Computed values

| formula | case | theory | remark | C 1s core-level binding energy relative to EF (calibrated against one experimental peak) [eV] |
|---|---|---|---|---|
| Cu(111) (clean surface) | C atom (bonded to 3 H and C; one of 6 alike) of intact adsorbed SiH2(NHtBu)2, coverage 0.67 per nm² | PBEsol ΔSCF on r2SCAN+rVV10 geometries | its lab check passed, but had no case like this; the hole is probably overscreened in this small cell; a charge-transfer final state, so the main line may lie higher | 285.38 |